Crystal, System, Functional, Remark, Result
an isolated pair of neutral Re and Tl atoms, "lowest electronic state found, head-on collision, by centre-of-mass energy", scalar-relativistic r2SCAN, "not checked against measurements; lacks spin-orbit coupling, which matters here", distance of closest approach at 1 eV 2.167 Å; distance of closest approach at 3 eV 2.037 Å; distance of closest approach at 10 eV 1.827 Å; distance of closest approach at 30 eV 1.582 Å; distance of closest approach at 100 eV 1.287 Å
neutral Lu atom interacting with a neutral Re atom in vacuum, "collision: head-on, energy: CM frame, electronic state: lowest found", scalar-relativistic MP2, "not checked against measurements; lacks spin-orbit coupling, which matters here; less sure, as one determinant describes the pair poorly; far from CCSD(T), as second order isn't enough", distance of closest approach at 1 eV 1.840 Å
an isolated pair of neutral Lu atoms, "lowest electronic state found, head-on collision, by centre-of-mass energy", scalar-relativistic Hartree-Fock, not checked against measurements, distance of closest approach at 1000 eV 0.744 Å; distance of closest approach at 3000 eV 0.567 Å